Q: What does ωB97M-V/SMD//B3LYP-D4 give for the second transition state in the aqueous cleavage of the Ge-Si bond of GeH2(SiH3)-SiH3 (a cluster model of SiGe) by OH⁻ (6 further explicit waters, etchant at 1 mol/L, direct path with no adduct; at this point: H transfer)?
A: The intrinsic atomic orbital charge on the central Ge is 0.63 e and the intrinsic atomic orbital charge on the leaving Si is 0.07 e.